DFT results

Task: estimate the r²SCAN result for LaAl3Ge2 (P63/mmc).
Answer: lattice constant a 4.562 angstrom and c-axis lattice parameter 13.34 angstrom

Q: What does r²SCAN give for rhombohedral ordered Hg0.5Zn0.5Se0.5Te0.5 (R3m)?
A: The lattice constant a is 4.347 angstrom and the c-axis lattice parameter is 42.52 angstrom.

Task: estimate the r²SCAN result for Cr replacing Mn in tetragonal Li2MnSnSe4 (I-4) (1 in 4).
Answer: lattice constant a 6.027 angstrom, c-axis lattice parameter 11.23 angstrom, average distance from the dopant site to its 4 nearest neighbors 2.508 angstrom and lattice volume change on a per-atom basis -0.171 %

Q: What does r²SCAN give for orthorhombic Sr2HgP2 (Cmc21)?
A: The lattice constant a is 4.340 angstrom, the length of lattice vector b is 16.62 angstrom and the c-axis lattice parameter is 7.491 angstrom.

Task: estimate the r²SCAN result for Co replacing Al in hexagonal Ti2AlN (P63/mmc) (1 in 8).
Answer: lattice constant a 2.971 angstrom, c-axis lattice parameter 13.53 angstrom, average distance from the dopant site to its 12 nearest neighbors 2.868 angstrom and lattice volume change on a per-atom basis -1.124 %

Task: estimate the HSE result for Mg2Zn4S3Se3 (Cm).
Answer: lattice constant a 20.76 angstrom, length of lattice vector b 3.984 angstrom and c-axis lattice parameter 6.922 angstrom

Task: estimate the r²SCAN result for tetragonal MgMnNi2N (P4/mmm).
Answer: lattice constant a 3.869 angstrom, c-axis lattice parameter 3.864 angstrom, density ρ 6.048 g/cc, average nearest-neighbor distance 2.093 angstrom and average distance from Mn to its 2 nearest neighbors 1.932 angstrom

Task: estimate the r²SCAN result for Bi replacing Sb (13-fold site) in rhombohedral Ti2Fe3Sb2 (R3m) (1 in 8).
Answer: lattice constant a 4.206 angstrom, c-axis lattice parameter 20.38 angstrom, average distance from the dopant site to its 13 nearest neighbors 2.802 angstrom and lattice volume change on a per-atom basis 0.865 %

Task: estimate the r²SCAN result for Pb substituting for W in WAl5 (P6322) (1 in 8).
Answer: lattice constant a 4.900 angstrom, c-axis lattice parameter 8.974 angstrom, average distance from the dopant site to its 12 nearest neighbors 2.945 angstrom and lattice volume change on a per-atom basis 2.927 %

Q: What does GGA-PBEsol give for Bi replacing Te (next to 4 Pb and 2 Sn) in triclinic Pb3SnSe2Te2 (P1) (1 in 8)?
A: The lattice constant a is 4.403 angstrom, the length of lattice vector b is 7.609 angstrom, the c-axis lattice parameter is 7.655 angstrom, the average distance from the dopant site to its 6 nearest neighbors is 3.145 angstrom and the lattice volume change on a per-atom basis is -0.426 %.

Q: What does r2SCAN+D3(BJ) give for NbSe2IBr (P-1)?
A: The lattice constant a is 6.783 angstrom, the length of lattice vector b is 6.936 angstrom and the c-axis lattice parameter is 7.715 angstrom.

Q: What does r²SCAN give for Zr replacing Ca in cubic antiperovskite Ca3GeO (1 in 21)?
A: The lattice constant a is 4.689 angstrom, the average distance from the dopant site to its 2 nearest neighbors is 2.353 angstrom and the lattice volume change on a per-atom basis is -0.949 %.